calcium cobalt hydride (Ca₂CoH₅) [I4mm] by r²SCAN => n(Co 3d) per atom summed over filled states 8.1, band center ε_3d − E_VBM of occupied Co states -1.91 eV, n(H 1s) per atom summed over filled states 1.4, band center ε_1s − E_VBM of occupied H states -4.84 eV
Y₆RhPd₂ intermetallic [P2₁/c] by r²SCAN => n(Y 4d) per atom summed over filled states 1.9, occupied Y 4d band centre relative to EF -1.75 eV, n(Rh 4d) per atom summed over filled states 8.4, occupied Rh 4d band centre relative to EF -3.07 eV, n(Pd 4d) per atom summed over filled states 9.3, occupied Pd 4d band centre relative to EF -3.60 eV
AgV2(P2O7)2 [P-1] by r2SCAN+U => n(O 2p) per atom summed over filled states 5.0, band center ε_2p − E_VBM of occupied O states -4.81 eV
C₁₈H₁₀Cl₂N₂O₄ [P2₁/c] by r2SCAN+rVV10 => n(N 2p) per atom summed over filled states 3.5, band center ε_2p − E_VBM of occupied N states -4.45 eV, n(Cl 3p) per atom summed over filled states 5.0, band center ε_3p − E_VBM of occupied Cl states -3.38 eV
NiPtP [Pmn21] by r²SCAN => n(Ni 3d) per atom summed over filled states 8.8, occupied Ni 3d band centre relative to EF -2.61 eV, n(Pt 5d) per atom summed over filled states 8.8, occupied Pt 5d band centre relative to EF -4.16 eV, n(P 3p) per atom summed over filled states 3.7, occupied P 3p band centre relative to EF -5.94 eV
FeNi₃Pt₂ intermetallic [Fmmm] by r²SCAN => n(Fe 3d) per atom summed over filled states 6.5, occupied Fe 3d band centre relative to EF -3.61 eV, n(Ni 3d) per atom summed over filled states 8.8, occupied Ni 3d band centre relative to EF -2.10 eV, n(Pt 5d) per atom summed over filled states 9.1, occupied Pt 5d band centre relative to EF -3.80 eV
chromium niobium fluoride (CrNbF₆) [I4/mmm] by r2SCAN+U => n(Cr 3d) per atom summed over filled states 4.2, band center ε_3d − E_VBM of occupied Cr states -2.10 eV, n(Nb 4d) per atom summed over filled states 2.5, band center ε_4d − E_VBM of occupied Nb states -5.60 eV, n(F 2p) per atom summed over filled states 5.6, band center ε_2p − E_VBM of occupied F states -6.79 eV
C₁₃H₁₅NO [P1̄] by r2SCAN+rVV10 => n(N 2p) per atom summed over filled states 3.7, band center ε_2p − E_VBM of occupied N states -5.95 eV